{"formula": "monoclinic (P21/c) ZrO2 with Si on 6.25% of the cation sites", "case": "clamped to the polar phase's (111) plane at -1% biaxial strain, in its own lowest orientation, one quasi-random Zr30Si2O64 cell", "xc": "r2SCAN+rVV10", "remark": "the monoclinic phase is strongly distorted", "mean Born effective charge of Si [e]": 3.96, "mean Born effective charge of Zr [e]": 5.33, "mean Born effective charge of O [e]": -2.62}